## ZnLi4N3H3 [Imm2]
hybrid DFT (HSE06) results
calculated least direct gap: 3.49 eV
calculated band gap with spin-orbit coupling: 3.49 eV

## C18H16Cl2N4Pd [P-1]
r2SCAN+rVV10 results
electron effective mass: 28.00 m_e

## Zr2CN [R-3m]
DFT (r2SCAN) results
shear modulus: 180 GPa
Young's modulus: 436 GPa
Poisson ratio: 0.21
density: 6.88 g/cm³
hydrostatic bulk modulus: 247 GPa
universal anisotropy index: 0.03

## LuKCs2As2 [Ibam]
r2SCAN+rVV10 results
quadrupole coupling size (K): 5.05 MHz
highest NQR line (K): 2.56 MHz
field gradient Vzz (Lu): -13.3 ×10²¹ V/m²
field gradient's asymmetry (Lu): 0.11
quadrupole coupling size (Lu): 1118 MHz
highest NQR line (Lu): 239 MHz